double perovskite strontium aluminum tantalate [Fm3̄m, No. 225], Nb_Ta center, on 1 of 4 sublattice sites
functional: GGA-PBEsol
lattice parameter a: 7.768 Å
average nearest-neighbor distance at the 6-coordinate dopant site: 1.976 Å
volume change per atom: -0.040 %

Mg₃WN₃ [Cmcm, No. 63], O_N center (site 1 of 2), dopant: O, 4.17%
functional: r²SCAN
lattice parameter a: 8.388 Å
unit cell dimension b: 8.634 Å
c-axis length: 4.426 Å
average nearest-neighbor distance at the 6-coordinate dopant site: 2.171 Å
volume change per atom: -0.234 %